Computed values

Compound	Symmetry	Case	Theory	Remark	Result
ScAl	Pm-3m	vacancy-mediated cadmium diffusion, on the Al sublattice, in a pair with one Al vacancy	RPBE on r2SCAN geometries	not checked against measurements; the whole cell distorts, so it may depend on the cell's size; an upper bound; activation energies built on it missed their lab check	3D migration barrier 2.44 eV; highest transition-state energy among the impurity hops, referenced to the ground-state impurity–vacancy complex 2.19 eV
outward migration of nitrogen at the Rh(211) stepped surface	-	1.4 × 10¹⁴ N atoms/cm², migration from the most favorable site 2.15–4.3 Å deep to the most favorable one no deeper than 2.15 Å	BEEF-vdW on rescaled rev-vdW-DF2 geometries	the same calculation in rev-vdW-DF2 missed its lab check	overall barrier height excluding zero-point energy 1.06 eV
bare Al(111)	-	band of the umbrella of CH3 bonded to N (2 modes per cell) at the reacting site after the step SiMe3(NMe2) → SiMe3* + NMe2*, 1.1 nm² cell	r2SCAN+rVV10	such values missed their lab check in r2SCAN+rVV10; the product may have lower forms	ω_harm (lowest mode of the band) 1415 cm⁻¹; max. harmonic freq. in the band 1441 cm⁻¹
As2Se3 (amorphous)	-	reaction Se-Se + H2 → Se-H + H-Se of one molecule with one Se-Se bond, d(Se–Se) = 2.36 Å for a single typical bond, attacked Se: 1 Se, 1 As, leaving Se: 1 Se, 1 As, 97° to the bond	rev-vdW-DF2 on r2SCAN+rVV10 geometries	not checked against measurements; a learned potential made the glass	relative energy ΔE of the reactant complex (free gas + empty glass = 0) 0.58 eV
boron nitride	P63mc	wurtzite phase, under pure shear stress on the (10-10) plane in the [-12-10] direction	r²SCAN	-	shear modulus G at small strain 420 GPa
hafnium diboride	P6/mmm	W solute, chemical potentials bounded by the elemental phases or spontaneous vacancy formation, competing compounds not considered	PBEsol on r2SCAN geometries	not checked against measurements; may not be converged with the cell's size; this route is in doubt	Q_int (equilibrium, Hf-rich, from the most stable site) 13.24 eV; Q_int (equilibrium, B-rich, from the most stable site) 16.48 eV
bare Si0.5Ge0.5(100), with buckled dimers (p(2×2))	-	C atom (bonded to H and 2 C; one of 5 alike) of intact adsorbed aniline, coverage 0.82 per nm²	r2SCAN on r2SCAN+rVV10 geometries	one random arrangement of the alloy	Bader effective charge of carbon in the ground state 0.02 e; range (max − min) of C 1s shifts over like atoms in the initial-state approximation 0.19 eV
wurtzite AlN with Ca on 8.33% of the cation sites and Hf on 8.33% of the cation sites	-	(0001) film at -2% biaxial strain, one quasi-random Al40Ca4Hf4N48 cell, uniform polarization reversal through the layered hexagonal structure	HSE06 on r2SCAN+rVV10 geometries	not checked against measurements	polarisation switching barrier 509.2 meV per formula unit
interstitial O near the interface of Al2O3 on Al0.25Ga0.75N(0001)	-	0.9 Å into the amorphous Al2O3 from interface 1, the Ga face, (0001), of Al0.25Ga0.75N against Al2O3, bonded to 3 Al at charge +1, bonded to 3 Al at charge -2	HSE06	one site in one model	total spin moment in charge state -2 0.00 μB; d_min of the O atom (bond to Al, q = -2) 1.762 angstrom; IAO charge on the oxygen atom (q = -2) -0.89 e
tungsten carbide	P-6m2	substitutional gold impurity at the tungsten site	PBEsol on r2SCAN geometries	not checked against measurements	dissolution energy of Au with elemental bulk Au and W as reference states 5.42 eV
amorphous In-Zn oxide (In:Zn = 1:3)	-	Zn atom (bonded to 3 O; to 4 O without the defect; 3.53 Å from the defect) at interstitial H (charge -1; as H on metal; nearest metals Zn at 1.6 Å, Zn at 1.7 Å, Zn at 2.8 Å, Zn at 3.1 Å and Zn at 3.2 Å)	r²SCAN	not checked against measurements; a learned potential made the glass; usually not the lowest form at this charge; includes a lasting rearrangement of the glass; without the cell's charged background, about 0.2 eV higher per unit of positive charge; with the core hole its sign may differ	initial-state Zn 1s core-level binding energy shift relative to the Zn average in the defect-free film 0.77 eV; Zn 1s binding energy shift in the initial-state approximation, relative to the same atom without the defect 0.47 eV
monoclinic hafnium dioxide	-	substitutional lutetium impurity at the hafnium site complexed with a substitutional lutetium impurity at the hafnium site, charge -1, spin 1/2, about C1 symmetry, nucleus: Lu with 7 O at 2.15 to 2.32 Å, part of the defect, 2.3 Å from the atom with the most spin	HSE06	this charge is never the stable one; the isotropic part lacks core polarization	Fermi contact hyperfine coupling of ¹⁷⁵Lu -29.1 MHz; anisotropic ¹⁷⁵Lu hyperfine constant b (A∥ = a + 2b) -0.80 MHz